Calculated properties

Compound, Space group, Case, Theory, Remark, Seebeck coefficient at 300 K and a carrier concentration of 1e+18 cm⁻³ [μV/K], Seebeck coefficient at 300 K and a carrier concentration of 1e+19 cm⁻³ [μV/K], Seebeck coefficient at 300 K and a carrier concentration of 1e+20 cm⁻³ [μV/K], Seebeck coefficient at 300 K and a carrier concentration of 1e+21 cm⁻³ [μV/K]
MoAlB MAB phase, Cmcm, electrons, r2SCAN+SOC, "The undoped crystal's own electrons and holes change the coefficient by 10 μV/K or more up to 10²¹ per cm³ at 300 K, up to 10²¹ at 600 K and up to 10²¹ at 900 K, and the second set's often at heavier doping and lower temperature too. Those values hang on the overlap, and on giving electrons and holes the same relaxation time. r2SCAN can close a real gap. HSE06 gives these bands no gap", -13, -13, -12, -10